Simulation summary

substitutional Ru at the Al site of the Σ5 (210)[001] symmetric tilt grain boundary in CsCl-type NiAl, 1 solute atom per 0.73 nm² by RPBE (remark: not checked against measurements) -> lowest segregation energy, referenced to a substitutional site in bulk NiAl (negative values favour segregation) -1.06 eV